Simulation summary

| compound | space group | system | functional | remark | ionisation energy [eV] |
|---|---|---|---|---|---|
| AlIn3P4 | R-3m, #166 | (11-20) face, 3.8 Å thick layer | MS-PBEl | - | 4.6 |
| elpasolite CrNaRb2F6 | - | (110) face, 8.9 Å thick layer | r2SCAN+rVV10 | - | 5.3 |
| CuAgF6 | R-3, #148 | (11-20) face, 7.9 Å thick layer | PBEsol | - | 8.9 |
| SrCaMgP2 | Cmc21 | (110) surface, 8.2 Å film | r2SCAN+D3(BJ) | - | 3.1 |
| Hg2Cd2MgTe5 | R3m, #160 | (11-20) face, 4.6 Å thick layer | r2SCAN | - | 5.5 |
| RhPCl2 | - | Si substituting for P in a sheet, 1 in 9 | HSE03 | doubtful: the cell's symmetry or starting geometry may have kept it from a lower structure | 7.1 |
| K5H3F2 | C2/m, #12 | (110) face, 14.6 Å thick layer | r2SCAN | - | 3.6 |
| OsBa2H6 | Fm-3m, #225 | (111) face, 18.4 Å thick layer | HSE06 | - | 3.2 |
| HgMnRb2Cl6 | R-3, #148 | (10-10) face, 8.4 Å thick layer | r2SCAN | not the ground state | 5.6 |
| ZrGeO4 | P21/c, #14 | (010) face, 4.7 Å thick layer | WC | - | 7.5 |
| ZrHfSSe3 | Cm, #8 | 2D sheet, 2L | HSE06@PBE | - | 6.1 |
| InSbSe3 | - | neutral Sb-on-In antisite defect in a sheet, 35-atom simulation cell | PBEsol | doubtful | 5.3 |